HSE gives AlB₄P₃As₂ (R3m) (external pressure of 6 GPa) a calculated minimum direct band gap of 2.273 eV.
MS2 gives Mg₂Ge₂PBiAs₂ (C2) (remark: doubtful: it includes the strain energy of another functional's geometry) a heat of formation of -0.2 eV atom⁻¹.
r2SCAN-L gives LaMoN₃ (Pmc2₁) an electron band mass of 1.05 m_e.
r²SCAN predicts that Pb₃Zn₃Se₅Te (P3m1) has a directionally averaged hole effective mass (harmonic mean) of 0.373 m_e.
r²SCAN predicts that Zn₇S₅SeTe (R3m) (remark: doubtful: it includes the strain energy of another functional's geometry) has a heat of formation of -0.6 eV atom⁻¹.
HSE06+D3(BJ) predicts that As2SSe2 (R-3m) (-1.5% biaxial strain in the (0001) plane) has a calculated band gap Eg of 0.9 eV. When unstrained As2SSe2 (amorphous) is measured, the optical gap is 1.94 eV.
PET-MAD-S 1.6+D3(BJ) (machine-learned potential) gives InGa₂Sb₃ (C222) a ΘD (elastic) of 224.9 K.
HSE predicts that YInO3 (Pnma) has a heat of formation of -2.6 eV atom⁻¹.